(2×1)-reconstructed Si(100) surface with each dimer capped by one OH and one H and all OH on the same side of the row, band of the antisymmetric Mo-O stretch of O bonded to Mo (one mode per cell) at the reacting site after the step O-H* + MoO2Cl2 → O-MoO2Cl* + HCl, 1.2 nm² cell / GGA-PBEsol (remark: not checked against measurements; the product may have lower forms) / out-of-plane IR intensity per cell 82 km/mol
(101)-oriented alpha-cristobalite SiO₂ with 4.9 Q3 Si-OH surface sites per nm², band of the antisymmetric C-H stretch of CH3 bonded to N (the 2nd highest in wavenumber of 3 such; one mode per cell) at the reacting site after the step O-H* + Mo(NtBu)2(NMe2)2 → O-Mo(NtBu)2(NMe2)* + HNMe2, 1.6 nm² cell / GGA-PBEsol (remark: not checked against measurements; the product may have lower forms; rough, from few k-points) / in-plane IR intensity per cell (x + y) 10 km/mol
β-Si₃N₄(0001) (NH₂: 6.0 nm⁻², NH: 6.0 nm⁻²), band of the antisymmetric deformation of CH3 bonded to C (2 modes per cell) at the reacting site after the step N-H* + Si(nPr)Cl3 → N-Si(nPr)Cl2* + HCl, 1.5 nm² cell / GGA-PBEsol (remark: not checked against measurements; the product may have lower forms) / out-of-plane IR intensity per cell 7.4 km/mol
bare (0001) surface of α-Al₂O₃, band of the rock of CH3 bonded to Si (the highest in wavenumber of 3 such; 3 modes per cell) at the reacting site after the step SiMe3(NMe2) → SiMe3* + NMe2*, 1.4 nm² cell / r2SCAN+rVV10 (remark: not checked against measurements; the product may have lower forms) / out-of-plane IR intensity per cell 49 km/mol